Computed values

## Al₄ScYN₆ in Pm
HSE06 results
remark: doubtful: it includes the strain energy of another functional's geometry
enthalpy of mixing ΔH_mix from the P2/m end members YSc₅N₆ and YAl₅N₆: 93.93 meV/atom

## Al₂Sc₃YN₆ in Pm
r²SCAN results
remark: doubtful: it includes the strain energy of another functional's geometry
enthalpy of mixing ΔH_mix from the P2/m end members YSc₅N₆ and YAl₅N₆: 84.09 meV/atom